DFT results

compound & case & theory & remark & result \\
\hline
unimolecular decomposition of ClO2F(g) to ClOF(g) and O(g) & - & PBE0-D3(BJ)//ωB97X-D3(BJ) & not checked against measurements & bond strength (BDE, 0 K) 3.13 eV \\
amorphous SiO2 surface with an OH density of 4.1 nm⁻² & reaction W(CO)6 → W(CO)5* + CO at a full inhibitor layer of (dimethylamino)trimethylsilane (bound by SiMe3(NMe2) + H* → SiC3H9* + C2H7N; 2.8 per nm²), at a gas pressure of 10 Pa, in a 1.45 nm² simulation cell & transition-state theory on r2SCAN+rVV10 & not checked against measurements; an unconfirmed saddle; one patch of a glass that a learned potential made; the slab has a lower form; with estimated vibrations & log10 of net reaction events per site per second at 150 °C, disregarding competing reactions -21.0; log10 of net reaction events per site per second at 250 °C, disregarding competing reactions -17.1; log10 of net reaction events per site per second at 350 °C, disregarding competing reactions -14.5 \\